First-principles data

Crystal & Case & Theory & Remark & Arrhenius activation energy for reaction from the adsorbed state (250 °C) [eV] & log10 of the forward rate constant from the adsorbed state (s⁻¹) at 250 °C & Base-10 logarithm of the reverse rate coefficient in s⁻¹ at 250 °C & log10 of the reaction probability per surface collision at 250 °C \\
\hline
α-cristobalite SiO2(101) with 4.9 Cl per nm² & reaction Mo(CO)6 → Mo(CO)5* + CO, 1.63 nm² cell, gas at 10 Pa & transition-state theory on rev-vdW-DF2//r2SCAN+rVV10 & this method missed its lab check on sticking probabilities & 1.49 & -0.4 & 10.6 & -14.8 \\